DFT results

Within r²SCAN+rVV10, cubic boron antimonide (spin polarization neglected) is found to have an E_form of 0.30 eV atom⁻¹.

Within r2SCAN, GdFeO3-type TiTbO3 is found to have an E_form of -3.55 eV atom⁻¹.

Hf3LiS6 (P-31m, #162) was studied in rev-vdW-DF2, where its E_form equals -1.65 eV atom⁻¹.

Y4IrGa3 (Pmm2) was studied in r2SCAN, where its E_form equals -0.77 eV atom⁻¹.

Within r2SCAN, Sc16MnGe15O56 (R-3m, #166) is found to have an E_form of -2.78 eV atom⁻¹.

AgInTe2 (silver indium ditelluride) (I-42d, #122) (spin polarization neglected) was studied in r²SCAN+rVV10, where its E_form equals -0.33 eV atom⁻¹. As measured, AgInTe2 (I-42d) has a formation enthalpy of -123 kJ/mol.

Within r²SCAN+rVV10, Bi2Te3-type indium sesquitelluride (R-3m, #166) is found to have an E_form of -0.37 eV atom⁻¹. In experiments on In2Te3 (F-43m), the formation enthalpy is -47.4 kcal/mol (298 K, combustion calorimetry).

Within r²SCANh, VBe8Si7As12P4 (P1) is found to have an E_form of -0.32 eV atom⁻¹.

Within r2SCAN, Ga7CuAs6Te2 (P-4m2, #115) is found to have an E_form of -0.41 eV atom⁻¹.

Within r2SCAN, BiY3S6 (P2_1/m, #11) is found to have an E_form of -1.89 eV atom⁻¹.

Zr5GeSb3 (P6_3/mcm, #193) was studied in r2SCAN, where its E_form equals -0.89 eV atom⁻¹.

Within r2SCAN, Fe4MnSi3 (Amm2, #38) is found to have an E_form of -0.28 eV atom⁻¹.

Within r2SCAN, Nb2VO6 (P42/mnm) is found to have an E_form of -2.82 eV atom⁻¹.

BaSr7Zr8(BO3)16 (R-3) was studied in r²SCAN0, where its E_form equals -3.23 eV atom⁻¹.

Al4NiCe2Ge2 (I4/mmm, #139) was studied in r2SCAN, where its E_form equals -0.66 eV atom⁻¹.

NbV3O8 (Cm) was studied in r²SCAN+U, where its E_form equals -2.62 eV atom⁻¹.

WTaNaO6 (Imma, #74) was studied in r2SCAN, where its E_form equals -2.60 eV atom⁻¹.

Bi12Rh4Sr (Im-3, #204) was studied in r²SCAN+rVV10, where its E_form equals -0.29 eV atom⁻¹.

Within r2SCAN, HfCaSi2O7 (C2, #5) is found to have an E_form of -3.37 eV atom⁻¹.

In4Pd2LaCa (Amm2, #38) was studied in r2SCAN, where its E_form equals -0.75 eV atom⁻¹.

Within r2SCAN, Sn5Rh6B2 (P-62m, #189) is found to have an E_form of -0.47 eV atom⁻¹.

Within r²SCAN+rVV10, CaAs2P (P-1) is found to have an E_form of -0.69 eV atom⁻¹.

N6S5 (pentasulfur hexanitride) (C2/c, #15) was studied in r²SCAN+rVV10, where its E_form equals 0.64 eV atom⁻¹.

Within HSE06, PbAl2O4 (lead aluminate) (Ama2, #40) is found to have an E_form of -2.56 eV atom⁻¹.